Neutral O_i in In1 Ti2 (P63/mmc) (36-atom supercell) was studied in BEEF-vdW, where its electronic density of states near the Fermi level (within about 0.4 eV) equals 1.210 states/eV per atom. Within GGA-PBEsol, neutral In_Al in Al1 In1 P1 Sb1 (P21/m) (32-atom supercell) is found to have an electronic density of states near the Fermi level (within about 0.4 eV) of 0.326 states/eV per atom.